DFT results

Formula, Symmetry, System, Functional, Calculated Eg [eV]
monoclinic ZrPt₂S₂Se₄, Cm, -, LDA, 0.56
monoclinic SrSnS₂, P2₁/m, "(0 1 0) surface, film 10.4 angstroms in thickness", HSE12s, 0.94
orthorhombic RhPd₅, Cmmm, -, HISS, 0.00
orthorhombic CaYIr₂Ga, Imm2, "(0 1 0) surface, film 8.6 angstroms in thickness", HSE06, 0.00
monoclinic Hf₂CuGe, P2₁/m, "(0 0 1) surface, film 14.0 angstroms in thickness", HSE06, 0.00
monoclinic CuNiZn₂Si, P2/m, -, HSEsol, 0.00
monoclinic Mg₂Pd₃Pb, C2/m, -, HSE06, 0.00
hexagonal IrB, P6̄m2, -, PBEsol, 0.00
1T-Ta₂CS₂, P3̄m1, -, HSE06+D3(BJ), 0.00
monoclinic Ni₄Co₃In₃, P2/m, -, PBEsol, 0.00
orthorhombic HfPdGe, Cmc2₁, -, PBEsol, 0.00
orthorhombic MnFeB₃, Cmcm, -, PBEsol+DMFT, 0.00
orthorhombic BaMg₂AuSi, Fmm2, -, r2SCAN, 0.00
orthorhombic K₂SiP₂, Ibam, -, HSE06, 1.99
tetragonal HfNb₂CN₂, I4mm, "(1 1 0) surface, film 8.9 angstroms in thickness", HISS, 0.00
CdGeAsP, P1, -, optB88-vdW, 0.00
tetragonal BaAu₂BiSb, P4/nmm, "(1 0 0) surface, film 9.9 angstroms in thickness", WC, 0.00
trigonal BaMnP₂S₈, P3̄, -, HSEsol, 0.60
MnNi₅, -, "film with its surfaces parallel to the (101̄0) planes, approximately 7 Å in thickness, {11-20}-oriented in the parent hexagonal frame, palladium in place of the outermost nickel", HSE06, 0.00
rhombohedral AlSiTe, R3̄m, -, HISS+SOC, 1.65
hexagonal Sc₃Ru₂PdIn₃, P6̄2m, "(101̄0) surface, film 13.2 angstroms in thickness", optB88-vdW, 0.00
orthorhombic HfRuSi, Pnma, "(1 0 0) surface, film 6.4 angstroms in thickness", r2SCAN, 0.00
orthorhombic Sc₃CoAg₂, Cmmm, "(0 1 0) surface, film 6.8 angstroms in thickness", HSE06, 0.00
monoclinic KAsF₆, C2/m, "(0 0 1) surface, film 8.4 angstroms in thickness", r2SCAN, 6.89
TaRuCo2, I4/mmm, "(100) surface, 5.5 Å film", r2SCAN, 0.00
Sc3BiS6, P21/m, -, HSE06, 2.41
orthorhombic Rb₂NiS₂, Immm, -, GW (G0W0 from r2SCAN), 2.47
AgAuB2O4, C2, -, HSE06+D3, 3.64
tetragonal ZrNbMo₂Cr₄C₄, I4mm, -, r2SCAN, 0.00
orthorhombic Sr₄Pd₈BiSb₃, Fmm2, -, HSE06, 0.00
monoclinic PdAu₃Cu₂Sn₈, Pm, -, HSE06, 0.00
orthorhombic ordered Hg₀.₅Zn₀.₅Se, Pna2₁, -, r2SCAN, 0.51